Zn3Au4Ag [#123]; DFT-r2SCAN; occupation n_4d per Ag atom: 9.9; occupied Ag 4d band centre relative to EF: -4.89 eV; occupation n_5d per Au atom: 9.8; occupied Au 5d band centre relative to EF: -4.93 eV; occupation n_3d per Zn atom: 10; occupied Zn 3d band centre relative to EF: -7.84 eV
PdCoSr2O6 [#2]; DFT-HSE06; largest unsigned sphere-projected magnetic moment among cobalt sites: 3.17 μ_B; largest unsigned sphere-projected magnetic moment among oxygen sites: 0.23 μ_B